DFT results

crystal & method & remark & log10 of the doping limit per cm³ \\
\hline
gallium-doped germanium grown at 900 °C with a dopant concentration of 10^19.7 cm⁻³ & VASP (PBEsol) & in holes, at the solubility limit & 20.96 \\
GaAs, doped with 10^19.88 cm⁻³ Be, grown at 1000 °C with anion share 0.67 & VASP (PBEsol with hybrid band edges) & in holes, at the solubility limit & 20.36 \\
BAs, doped with 10^18 cm⁻³ Be, grown at 900 °C with anion share 0.7 & our DFT code (r2SCAN) & in holes, at the solubility limit & 19.52 \\
CuAlO2:Mg ([Mg] = 10^16.6 cm⁻³, growth temperature 880 °C, anion share 0.6, Cu share 1) & VASP (PBEsol) & in holes, at the solubility limit & 20.64 \\
P-doped MoS2 (10^15.7 cm⁻³) grown at 675 °C with an anion share of 1 & VASP (PBEsol with hybrid band edges) & in holes, at the solubility limit & 11.72 \\
GaAs doped to 10^16.4 cm⁻³ with zinc, grown at 600 °C in 10^−1 bar of hydrogen with the anion chemical potential a fraction 0.2 of the way from the anion-poor to the anion-rich limit, and subsequently annealed at 400 °C & our DFT code (r2SCAN) & in holes, at the solubility limit & 19.85 \\
ZnTe, doped with 10^16.9 cm⁻³ Ag, grown at 520 °C with anion share 1 & our DFT code (r2SCAN) & in holes, at the solubility limit & 19.69 \\
N-doped SnS (10^16 cm⁻³) grown at 500 °C with an anion share of 0 & our DFT code (r2SCAN) & in holes, at the solubility limit & 19.34 \\
phosphorus-doped CdTe with a dopant concentration of 10^16.65 cm⁻³, grown at 800 °C with anion share 0.2 and a hydrogen partial pressure of 10^0 bar & our DFT code (r2SCAN) & in holes, at the solubility limit & 19.59 \\
Be-doped BP (10^19.6 cm⁻³) grown at 1100 °C with an anion share of 0.5 & VASP (PBEsol with hybrid band edges) & in holes, at the solubility limit & 18.64 \\
GaAs:Be (36% AlAs, [Be] = 10^19.9 cm⁻³, growth temperature 900 °C, anion share 0.7) & VASP (PBEsol with hybrid band edges) & in holes, at the solubility limit & 19.60 \\
GaSe, doped with 10^16.55 cm⁻³ Be, grown at 550 °C with anion share 1 & VASP (PBEsol with hybrid band edges) & in holes, at the solubility limit & 13.67 \\
GaAs with 45% GaSb, doped with 10^19.62 cm⁻³ Be, grown at 700 °C with anion share 0.59 & our DFT code (r2SCAN) & in holes, at the solubility limit & 20.55 \\
WS2, doped with 10^17.6 cm⁻³ Nb, grown at 1100 °C with anion share 0.6 & VASP (PBEsol with hybrid band edges) & in holes, at the solubility limit & 19.96 \\
indium-doped silicon grown at 1200 °C with a dopant concentration of 10^17.25 cm⁻³ & VASP (PBEsol with hybrid band edges) & in holes, at the solubility limit & 17.37 \\
4H-SiC, doped with 10^18.8 cm⁻³ B, grown at 2200 °C with anion share 0.9 and 10^−1 bar of hydrogen & our DFT code (r2SCAN) & hydrogen from H2 or its compound with the anion, whichever gives it the lower chemical potential; in holes, at the solubility limit & 19.15 \\
4H-SiC, doped with 10^18.8 cm⁻³ Al, grown at 1950 °C with anion share 0.4 and 10^−1 bar of hydrogen & VASP (PBEsol) & hydrogen from H2 or its compound with the anion, whichever gives it the lower chemical potential; in holes, at the solubility limit & 20.34 \\
GaP doped to 10^15.4 cm⁻³ with magnesium, grown at 700 °C in 10^−2 bar of hydrogen with the anion chemical potential a fraction 0.2 of the way from the anion-poor to the anion-rich limit, and subsequently annealed at 500 °C & VASP (PBEsol) & in holes, at the solubility limit & 18.08 \\
Li-doped SnSe (10^17.5 cm⁻³) grown at 700 °C with an anion share of 1 & VASP (PBEsol with hybrid band edges) & in holes, at the solubility limit & 20.24 \\
B-doped diamond (C) with a dopant concentration of 10^19.4 cm⁻³, annealed at 575 °C after growth at 1700 °C and a hydrogen pressure of 10^−3 bar & HSE (25% exact exchange, 33% in cubic BN) defect energies in mass action & hydrogen from H2 or its compound with the anion, whichever gives it the lower chemical potential; in holes, at the solubility limit & 18.43 \\
Zr-doped MoTe2 (10^19.8 cm⁻³) grown at 800 °C with an anion share of 0.76 & VASP (PBEsol) & in holes, at the solubility limit & 18.70 \\
Mg-doped GaAs (10^17.4 cm⁻³) grown at 600 °C with an anion share of 0.5 & VASP (PBEsol with hybrid band edges) & in holes, at the solubility limit & 17.85 \\
ZnTe:Li (20% CdTe, [Li] = 10^18.9 cm⁻³, growth temperature 950 °C, anion share 1) & HSE (33% exact exchange) defect energies in mass action & in holes, at the solubility limit & 19.39 \\
ZnTe with 11% ZnSe, doped with 10^17.87 cm⁻³ P, grown at 1000 °C with anion share 0.27 & VASP (PBEsol) & in holes, at the solubility limit & 20.22 \\
Zn-doped GaSb (10^17.9 cm⁻³) grown at 700 °C with an anion share of 0.5 & VASP (PBEsol with hybrid band edges) & in holes, at the solubility limit & 20.33 \\
Tl-doped SnS (10^19.25 cm⁻³) grown at 250 °C with an anion share of 1 & our DFT code (r2SCAN) & in holes, at the solubility limit & 19.77 \\
Cd-doped GaSb (10^19 cm⁻³) grown at 400 °C with an anion share of 0.8 & HSE (33% exact exchange) defect energies in mass action & in holes, at the solubility limit & 19.53 \\
CuGaSe2, doped with 10^20.2 cm⁻³ Be, grown at 950 °C with anion share 1 and copper share 1 and 10^0 bar of hydrogen, annealed at 600 °C & HSE (33% exact exchange) defect energies in mass action & in holes, at the solubility limit & 20.20 \\
MgTe:Li (48% ZnTe, [Li] = 10^17.3 cm⁻³, growth temperature 600 °C, anion share 1) & HSE (33% exact exchange) defect energies in mass action & in holes, at the solubility limit & 16.24 \\
magnesium-doped CuAlO2 containing 50 mol% CuGaO2, with a dopant concentration of 10^20.14 cm⁻³, after growth in 10^−2 bar of hydrogen at 950 °C, copper share 1 and anion share 0.8 followed by annealing at 600 °C & our DFT code (r2SCAN) & hydrogen from H2 or its compound with the anion, whichever gives it the lower chemical potential; in holes, at the solubility limit & 20.99 \\
GaP:Be (20% GaAs, [Be] = 10^18.95 cm⁻³, growth temperature 1000 °C, anion share 0.45) & our DFT code (r2SCAN) & in holes, at the solubility limit & 20.39 \\
CuGaO2 grown in a hydrogen ambient (10^0 bar, 910 °C, anion share 0.7, Cu share 1) with Mg at a doping level of 10^20.3 cm⁻³ and given a post-growth anneal at 600 °C & our DFT code (r2SCAN) & hydrogen from H2 or its compound with the anion, whichever gives it the lower chemical potential; in holes, at the solubility limit & 21.45 \\